Simulation summary

LAK ΔSCF on r2SCAN geometries run on Ga-Zn-O in the amorphous phase (Ga:Zn at. ratio 5:1), Ga atom (neighbours O at 1.81, 1.85, 1.85 and 1.94 Å; nearest metal Ga at 2.83 Å; 2.6 Å from the defect) at interstitial H (charge +1; as a hydroxyl; nearest metals Ga at 2.5 Å, Ga at 2.6 Å, Ga at 3.1 Å, Ga at 3.4 Å and Ga at 3.5 Å) (remark: not checked against measurements; a learned potential made the glass; without the cell's charged background, about 0.2 eV higher per unit of positive charge) finished: E_B(Ga 2p) − ⟨E_B(Ga 2p, defect-free film)⟩ = 0.53 eV
PBEsol ΔSCF on HSE06 geometries run on SiO₂/GaN(11̄00), Ga atom (bonded to 3 N at 1.97 to 2.07 Å and 1 Ga at 2.65 Å; 1.9 Å from the defect's centre; 4.5 Å into the GaN from the interface) (the higher in binding energy of 2 such) at an N vacancy (charge -1; 3.4 Å into the GaN from the interface) in a stack (remark: atoms' shifts narrowly missed their lab check; one small model of the interface) finished: Ga 2p CLS vs. the mean BE in the defect-free GaN interior = -0.83 eV, initial-state contribution to the Ga 2p core-level shift relative to the mean line position inside defect-free GaN = -0.40 eV, ΔE_B(Ga 2p), final-state component, referred to the average line inside the GaN in the defect-free structure = -0.43 eV